Simulation summary

Cu1 Ni2 Sn1 (I4/mmm, No. 139), +1% biaxial strain in the (001) plane by LDA+SOC -> DOS within ~0.2 eV of E<sub>F</sub> 0.590 states/eV per atom, avg. Fermi velocity v<sub>F</sub> 5.134 10⁵ m/s